Computed values

CNScTi (P4/mmm, No. 123); r²SCAN; density 4.59 g/cm³; energy above competing phases 46 meV/atom; cohesive energy 6.81 eV/atom; states at Fermi level 0.10 per eV per atom
As2SSe2 (P2_1, No. 4); r2SCAN+rVV10; density 4.26 g/cm³; energy above competing phases 27 meV/atom; cohesive energy 3.05 eV/atom
F12Ga3K2Mg (Pn-3m, No. 224); r²SCAN; density 3.65 g/cm³; energy above competing phases 133 meV/atom; cohesive energy 4.20 eV/atom; states at Fermi level 0.09 per eV per atom
ordered Hf0.5Ti0.5SiTe (P4mm, No. 99); r2SCAN+D4; density 6.95 g/cm³; energy above competing phases 41 meV/atom; states at Fermi level 0.25 per eV per atom
CaCeCu2O4 (C2/m, No. 12); r2SCAN+U; density 4.83 g/cm³; energy above competing phases 28 meV/atom
HfK2O6Re (P-6m2, No. 187); r2SCAN+rVV10; density 6.38 g/cm³; energy above competing phases 156 meV/atom; cohesive energy 5.77 eV/atom
Hf2Ir (Fd-3m); r²SCAN; density 15.51 g/cm³; energy above competing phases 43 meV/atom; cohesive energy 7.39 eV/atom; states at Fermi level 0.87 per eV per atom
CdNiO4Pt (P4_122, No. 91); r2SCAN+U; density 8.43 g/cm³; energy above competing phases -11 meV/atom
B6LiSn (Cmce, No. 64); r2SCAN+rVV10; density 3.91 g/cm³; energy above competing phases 105 meV/atom; cohesive energy 5.41 eV/atom
CuO2Pt (I-4m2, No. 119); r2SCAN+U; density 10.18 g/cm³; energy above competing phases 46 meV/atom
Mg4Cu15Ag5CdZn15 (R-3m); r²SCAN; density 8.03 g/cm³; energy above competing phases 95 meV/atom; cohesive energy 2.60 eV/atom; states at Fermi level 0.25 per eV per atom
ordered In0.5GaAl0.5BiSb (Pmm2, No. 25); r²SCAN; density 6.11 g/cm³; energy above competing phases 23 meV/atom; cohesive energy 2.79 eV/atom; states at Fermi level 0.00 per eV per atom
BeK4P2 (R-3m, No. 166); r²SCAN; density 1.68 g/cm³; cohesive energy 2.52 eV/atom
NiRhO3 (R-3); r2SCAN+U; density 6.88 g/cm³; energy above competing phases 78 meV/atom; states at Fermi level 0.59 per eV per atom
Bi3Na (P4/mmm, No. 123); r2SCAN+rVV10; density 8.72 g/cm³; energy above competing phases 65 meV/atom; cohesive energy 2.31 eV/atom; states at Fermi level 0.42 per eV per atom
AsLa2LiO6 (C2, No. 5); r²SCAN; density 5.41 g/cm³; energy above competing phases 41 meV/atom; cohesive energy 5.75 eV/atom